formula & space group & case & method & remark & result \\
\hline
AgSnBi & I4mm & (100) slab, thickness t = 5.0 Å & r2SCAN meta-GGA & - & E_vac − E_F 3.86 eV \\
Ti₅Ni₇ & P3̄m1 & - & PET-OMat-S (machine-learned potential) & without LO-TO splitting & maximum zone-center phonon frequency (no LO-TO splitting) 378 cm^-1 \\
Na4NiPdCr2F14 & C2/m & - & r2SCAN meta-GGA & doubtful: a missing or small moment may come from starting with too little spin, or none & net spin moment 0.45 μB per atom \\
MgCdZnS₃ & P6₃mc & - & PET-OMAD-S (machine-learned potential) & - & Hill shear modulus 20.40 GPa; E_Hill 55.16 GPa; single-crystal elastic constant C11 90.65 GPa; single-crystal elastic constant C12 50.88 GPa; single-crystal elastic constant C13 42.39 GPa; single-crystal elastic constant C33 107.5 GPa \\
CdSn₃Se₄ & R3̄m & (101̄0) slab, thickness t = 6.0 Å & DFT (PBEsol) & - & γ_surf 0.38 J/m^2 \\
Mg₂Y₃ScPd₆ & I4mm & - & MACE-MPA-0 (machine-learned potential) & - & E_f -0.82 eV per atom \\
Nb4CuGaC2 & P-6m2 & (11-20) surface, 6.2 Å film & r2SCAN meta-GGA & - & E_vac − E_F 3.43 eV \\
Ga₃NAsSb & Imm2 & (100) slab, thickness t = 11.2 Å & r2SCAN+SOC & doubtful: it includes the strain energy of another functional's geometry & γ_surf 0.29 J/m^2 \\